Computed values

Au$_{6}$Ag$_{2}$In in #12, (010) facet, 8.3 Å thick
functional: hybrid DFT (HSE06)
remark: doubtful: it includes the strain energy of another functional's geometry
surface energy: 0.90 J/m²